First-principles data

HSE06 gives GePb₄Se₃Te₂ in #166 (lattice parameters set to Pb₄SnSe₃Te₂ values) a computed smallest direct gap of 0.797 eV.

HSE06 gives AuGaOS in P21/c a computed smallest direct gap of 3.150 eV and a median photon energy of the optical transitions of 6.899 eV.

DD-RSH-CAM gives HMgRaSb in #156 a computed smallest direct gap of 2.643 eV.

GW (G0W0 from r2SCAN) gives AuCl₂Li in #166 a computed smallest direct gap of 5.853 eV.

HSE06 gives AlAs₃Ga₂ in #36 (uniaxially strained by -1% along [100]) a computed smallest direct gap of 1.786 eV, an E_strain of 0.955 meV/atom and a uniaxial stress (+ tensile, − compressive) of -1.255 GPa.

r2SCAN gives Ba₃O₇Ti₂ in #44 a computed smallest direct gap of 2.657 eV.

HSEsol predicts that CaPb₄Te₅ in #87 has a computed smallest direct gap of 1.636 eV and a median photon energy of the optical transitions of 2.664 eV.

evGW0@r2SCAN gives Ca₂PbO₄ (dicalcium lead tetraoxide) in #139 a computed smallest direct gap of 3.326 eV.

As measured, Kr (solid, Fm-3m) at ambient pressure has a band gap of 11.7 eV. HSE06+D3 predicts that Kr in Fm-3m (at 8 GPa) has a computed smallest direct gap of 9.311 eV.

DD-r2SCANH predicts that Sr2SnF8 in C2/m has a computed smallest direct gap of 10.17 eV and a median photon energy of the optical transitions of 20.22 eV.

DD-r2SCANH predicts that Ba₂GeSe₄ in #11 (under biaxial strain of +3% in the (100) plane) has a computed smallest direct gap of 2.942 eV.

HSE06 predicts that Cs2KYBr6 in Fm-3m (+3.6% biaxial strain in the (001) plane) has a computed smallest direct gap of 5.297 eV, an E_strain of 9.787 meV/atom and an average in-plane stress (σxx + σyy)/2 (tensile > 0) of 0.956 GPa.

HSE06 gives AgAsCu₂Se₄ in #121 (remark: doubtful) a computed smallest direct gap of 0.595 eV.

HSE06 gives Bi₂KNbO₆ in #146 a computed smallest direct gap of 4.280 eV and a median photon energy of the optical transitions of 7.045 eV.

r2SCAN predicts that Ge₆Se₃SnTe₄ in #160 (under biaxial strain of +1.5% in the (0001) plane) has a computed smallest direct gap of 0.445 eV.

PBEsol predicts that CaCdMo₂O₈ in #82 (lattice parameters set to SrCaMo₂O₈ values) has a computed smallest direct gap of 2.582 eV.

revM06 predicts that ordered Ba₀.₅Sr₀.₅Tl₂O₂ in #10 has a computed smallest direct gap of 3.878 eV.

HSE06 predicts that Zn7HgSe7Te in P3m1 has a computed smallest direct gap of 1.112 eV.

r2SCAN+D3(BJ) gives GeBi6Te10 in R-3m a computed smallest direct gap of 0.782 eV.

rVV10 gives CS₂ (carbon bisulfide) in #136 (1.5 GPa) a computed smallest direct gap of 2.410 eV.

As measured, unstrained Ga2S3 (α, monoclinic, Cc) has an optical gap of 3.44 eV. mTASK predicts that Ga₂S₃ (digallium trisulfide) in #109 (uniaxially strained by -1% along [001]) has a computed smallest direct gap of 4.384 eV.

PBEsol+D3(BJ) predicts that AuCuSb₂Sr₄ in #123 (remark: doubtful: the gap is so narrow that the bands may be crossed or inverted) has a computed smallest direct gap of 0.329 eV.

LDA gives scheelite zirconium orthogermanate (under biaxial strain of -1% in the (001) plane) a computed smallest direct gap of 4.049 eV.

HSEsol predicts that C₂H₇N₃O₂ in #2 (1 GPa) has a computed smallest direct gap of 5.087 eV.

In experiments on Mg2GeO4 (spinel, Fd-3m), the optical gap is 5.1 eV (film, spectroscopic ellipsometry). CAM-B3LYP gives Mg2GeO4 in C2/m (on the lattice of Mg2SnO4) (remark: doubtful: a control may not isolate what it is meant to, or may not be quite as described) a computed smallest direct gap of 7.896 eV and a median photon energy of the optical transitions of 15.34 eV.

r2SCAN+D3(BJ) predicts that C₁₀H₄F₃NO₂S in #14 (8 GPa) has a computed smallest direct gap of 2.826 eV.

evGW0@r2SCAN predicts that Ge4SeTe3 in Pm (-0.8% uniaxial strain along [100]) has a computed smallest direct gap of 0.410 eV.

HSE06 gives CdCsF₅Rb₂ in #71 a computed smallest direct gap of 6.423 eV.

HSE12 gives Cu4Ge2TeSSe4 in Cm (-1% biaxial strain in the (010) plane) a computed smallest direct gap of 1.294 eV.

Measurements on unstrained Xe (solid, Fm-3m) find a band gap of 9.3 eV (55 K). DSH gives Xe (xenon) in #229 (applied [001]–[110] shear of +1.2%) a computed smallest direct gap of 10.28 eV.

When unstrained GaAs (zincblende, F-43m) is measured, the band gap is 1.4 eV. MN15 predicts that wurtzite gallium monoarsenide (under biaxial strain of +3% in the (112̄0) plane) has a computed smallest direct gap of 2.011 eV.

PBEsol gives Ca₆N₆OW₂ in #148 a computed smallest direct gap of 1.518 eV.